clinopyroxene CaCoSi2O6 by PBE+U => net spin moment 0.3 μB/atom
PtPd, slab model of the (100) surface, ~9 Å thick ({111} of the parent cubic lattice), outermost Pd replaced by Ni by DFT-PBE => D(E) averaged from about 0.2 eV below to about 0.2 eV above EF 1.833 states/eV per atom, spin polarisation in the vicinity of the Fermi level -52.63 %, maximum spin magnetic moment on a single atom 0.964 μ_B
CoNiGeSi (Pmc2_1, No. 26) by DFT-PBE (remark: doubtful: it includes the strain energy of another functional's geometry) => E_f -0.3 eV atom⁻¹
TiZrNTe2, substitutional antimony on the zirconium site in a sheet, site fraction 1/7 by r2SCAN+D3(BJ) (remark: doubtful) => electron work function 4.2 eV